Calculated properties

Within DFT (r2SCAN), the lutetium thorium silicide LuThSi2 (space group #15) is found to have a modulus of rigidity of 45 GPa and a tensile modulus of 116 GPa.

the Mg-Ni-Ir-Zn compound MgNiIr4Zn2 (space group #25) was studied in DFT (r2SCAN), where its modulus of rigidity equals 95 GPa and its tensile modulus equals 250 GPa.